Formula; Space group; Case; measured; Theory; Result
Co3Ge2S2; R-3m, #166; -; -; HSE06; net magnetization 0.14 μ_B/atom
4H-metallic silver; P6_3/mmc, #194; [0001] axis strained uniaxially by -2%; unstrained Ag (phase not stated): band gap = 0 eV (a metal, no gap); r2SCAN; computed band gap Eg 0.00 eV
Ir5W; Amm2, #38; biaxial ε∥ = +2.4%, (100) plane; -; OFR2; density of states N(E) averaged over approximately EF ± 0.2 eV 0.822 states/eV per atom
C3H2F6O4S2; P2_1, #4; -; -; HSE06+D3; computed band gap Eg 7.24 eV